Computed values

| Compound | Symmetry | System | Functional | Remark | Ionization potential [eV] |
|---|---|---|---|---|---|
| HfSiC2 | P3m1, trigonal | (11-20) slab, thickness t = 10.1 Å | PW91 | - | 3.81 |
| InBr | Cmcm, orthorhombic | two-dimensional crystal, layer count 3 | HSE06@PBE | - | 4.76 |
| SnPb2S2Se | P3m1, trigonal | (11-20) slab, thickness t = 6.4 Å | GGA-PBE | - | 4.40 |
| PbCdSSe | R3m, rhombohedral | (11-20) slab, thickness t = 8.1 Å | revPBE | - | 4.75 |
| CaSrPCl | P4/mmm, tetragonal | (110) slab, thickness t = 9.1 Å | revPBE+D3(BJ) | - | 3.30 |
| SnTiS4 | - | slab model of the (110) surface, approximately 8 Å thick, indexed in the ordered unit cell, with Se on the outermost S sites | DFT-LDA | - | 6.27 |
| AlGa2SbAs2 | Imm2, orthorhombic | (100) slab, thickness t = 4.1 Å | RPBE | - | 4.73 |
| Janus SnSSe | P3m1 | sheet, 2 layers | DFT-LDA | doubtful | 6.58 |